Simulation summary

Within rev-vdW-DF2, ordered WS₁.₇₅Se₀.₂₅ (Pm) (+0.5% uniaxial deformation along [010]) (remark: doubtful) is found to have an electron band mass of 0.62 m0.
Within DFT (LDA), In2NP (P-4m2) (remark: without LO-TO splitting) is found to have an ω_max(Γ) of 443 cm⁻¹.
Within TPSS, BaSb₂ (P6/mmm) (remark: without LO-TO splitting) is found to have an ω_max(Γ) of 98 cm⁻¹.
BiPTe (P3m1) was studied in vdW-DF-cx, where its average DOS within approximately ±0.2 eV of the Fermi level equals 0.053 states/eV per atom.
NbWTe₄ (P-6m2) was studied in DFT (PBE) (remark: doubtful: it includes the strain energy of another functional's geometry), where its formation enthalpy equals -0.25 eV/atom.
Cu₃CS (Amm2) was studied in PET-OMat-S (machine-learned potential) (remark: without LO-TO splitting), where its ω_max(Γ) equals 572 cm⁻¹.
TaNbN2 (P-6) (-0.5% biaxial strain in the (0001) plane) was studied in DFT (PBEsol), where its elastic strain energy equals 1.279 meV/atom and its average in-plane stress (tensile positive) equals -3.353 GPa.
Pb₂SnS₂Se (Cm) was studied in DFT (PBE), where its formation enthalpy equals -0.50 eV/atom.
Within DFT (LDA), ordered In₁.₅Al₀.₅O₃ (Cm) (lattice fixed to that of Ga₃AlO₆) is found to have a theoretical energy band gap of 0.90 eV.
KGdCo₂O₆ (P4/mmm) was studied in MACE-MPA-0 (machine-learned potential), where its lowest optical-branch frequency at the BZ center (negative for an imaginary mode) equals -60.30 cm⁻¹.
Within DFT (PBE), ordered W₀.₈₇₅Mo₀.₁₂₅ (C2/m) ((001) in-plane biaxial strain of +1.5%) is found to have a lattice parameter a of 5.594 angstrom, a b lattice parameter of 18.29 angstrom, a c-axis lattice parameter of 2.731 angstrom, a crystallographic density Dx of 17.49 g/cm^3, an avg. NN distance rNN of 2.731 angstrom and a minimum distance from Mo to its nearest neighbors of 2.731 angstrom.
A two-dimensional crystal of SnSe was studied in MS2, where its theoretical energy band gap equals 0.82 eV.
SnSi3O8 (C2/m) (-3% uniaxial strain along [010]) was studied in PET-MAD-S 1.6 (machine-learned potential), where its elastic strain energy equals 13.67 meV/atom and its uniaxial stress σ (positive in tension) equals -17.15 GPa.
Within PW91, MoSiC2 (R3m) is found to have a mean atomic volume of 11.7 Å³/atom.
t-HfO₂ (-2% uniaxial deformation along [001]) was studied in DFT (PBEsol), where its mean strain normal to the load axis equals 0.231 %.
Within DFT (PBEsol), Cd₆S₃SeTe₂ (P3m1) is found to have a bulk modulus K of 51 GPa.